formula; space group; system; functional; result; experimental value
CuI; P-3m1; sheet, 1 layer; SCAN; electron affinity 2.50 eV; CuI (F-43m): electron affinity 3 eV
triclinic BiNbO₄; -; Gd dopant on a Nb site (site 2 of 2), on 1 of 4 sublattice sites; PBEsol; "lattice constant a 5.453 Å; lattice constant b 7.683 Å; lattice constant c 7.807 Å; mean distance from the doped site to its 6 nearest neighbours 2.304 Å; change in volume per atom -0.006 %"; -